Calculated properties

At the HSE06+D3(BJ) level, the neutral Pb vacancy ($\mathrm{V_{Pb}}$) in hexagonal PbSi$_{2}$C$_{3}$ [P6$_{3}$mc, no. 186] (36-atom cell) shows a computed highest occupied to lowest unoccupied eigenvalue gap of 0.000 eV, a total spin magnetic moment of the cell of 2 μB and a largest local spin magnetic moment μ$_{spin}$ of 0.376 μB. At the HSE03 level, orthorhombic ordered Sn$_{0.25}$Ge$_{0.75}$ [Pmn2$_{1}$, no. 31] shows a computed highest occupied to lowest unoccupied eigenvalue gap of 0.058 eV.